Computed values

hexagonal BeLa3AlS7 (P6_3), Sn on the Al site (SnAl), 1 of 4 replaced by mBEEF → total spin moment m_s of the cell 1 μ_B, highest spin moment of any atom 0.305 μ_B
rhombohedral NaSr3RuO6 (R-3c), Rh on the Ru site (RhRu), 1 of 4 replaced by PBEsol (remark: not the ground state; doubtful) → total spin moment m_s of the cell 7 μ_B, highest spin moment of any atom 1.576 μ_B
M'-type gadolinium tantalate, Ti on the Ta site (TiTa), 12.5% Ti doping by PBEsol → total spin moment m_s of the cell 55 μ_B, highest spin moment of any atom 6.858 μ_B
magnesium aluminate spinel, Ni on the Mg site (NiMg), 1 of 8 replaced by TASK → total spin moment m_s of the cell 1.999 μ_B, highest spin moment of any atom 1.671 μ_B
monoclinic LiH3NI (P2_1), neutral vacancy on the H sublattice (VH) (site 1 of 3), cell size N_atoms = 24 by LDA → total spin moment m_s of the cell 1 μ_B
Ga3P2As (P63mc), neutral P vacancy (site 1 of 2), 36-atom cell by mBEEF (remark: doubtful) → total spin moment m_s of the cell 1 μ_B
chalcopyrite copper gallium telluride, Se on the Cu site (SeCu), 1 of 16 replaced by N12 → total spin moment m_s of the cell 1 μ_B, highest spin moment of any atom 0.247 μ_B
2H-tungsten ditelluride, Au on the W site (AuW), 1 of 8 replaced by PBEsol (remark: doubtful) → total spin moment m_s of the cell 0.000 μ_B, highest spin moment of any atom 0.000 μ_B
trigonal MgCd2S3 (P3m1), neutral vacancy on the Cd sublattice (VCd) (site 1 of 2), cell size N_atoms = 24 by r2SCAN → total spin moment m_s of the cell 1.997 μ_B, highest spin moment of any atom 0.382 μ_B
In3GaSe3S, Cd on the Ga site (CdGa) (next to 1 In, 1 S and 2 Se) in a sheet, 1 of 4 replaced by PBEsol → total spin moment m_s of the cell 1 μ_B, highest spin moment of any atom 0.101 μ_B
orthorhombic ScZnCrO4 (Imma), neutral vacancy on the Sc sublattice (VSc), cell size N_atoms = 28 by r2SCAN (remark: doubtful) → total spin moment m_s of the cell 0.080 μ_B, highest spin moment of any atom 1.967 μ_B
InAl4P2As3 (I-4m2), Cd substituting for In, 1 in 5 by r2SCAN0 (remark: doubtful) → total spin moment m_s of the cell 1 μ_B
monoclinic MgTiTa2O8 (C2), neutral vacancy on the Ta sublattice (VTa) (6-fold site), cell size N_atoms = 24 by PBEsol → total spin moment m_s of the cell 5 μ_B, highest spin moment of any atom 0.976 μ_B
orthorhombic KNaPtTe2 (Cmc2_1), Sb on the Te site (SbTe) (7-fold site), 1 of 12 replaced by r2SCAN → total spin moment m_s of the cell 1 μ_B, highest spin moment of any atom 0.248 μ_B
trigonal KFeMo2O8 (P-3), neutral vacancy on the Mo sublattice (VMo), cell size N_atoms = 36 by r2SCAN (remark: doubtful: two programs disagree under PBEsol) → total spin moment m_s of the cell 15 μ_B
TiAl2 (Cmmm), Mn substituting for Al (site 1 of 3), 1 in 24 by r2SCAN+rVV10 (remark: doubtful) → total spin moment m_s of the cell 2.888 μ_B